Calculated properties

Compound & Space group & System & Method & Isotropic ¹⁷O hyperfine constant A_iso [MHz] & ¹⁷O anisotropic hfi parameter (A∥ − a)/2 [MHz] & ¹⁷O quadrupole coupling constant [MHz] & net spin within the atom's Voronoi cell [electrons] \\
\hline
monoclinic HfO2 & P21/c & defect pair of a Sn substitutional on Hf and a Ti substitutional on Hf (SnHf–TiHf), charge +1, spin 1/2, about C1 symmetry, nucleus: O with 3 Hf at 2.15 to 2.24 Å and 1 Ti at 2.24 Å, 2.83 Å from the atom with the most spin & DD-PBE0 on HSE06 geometries & -3.90 & -3.64 & -1.67 & 0.019 \\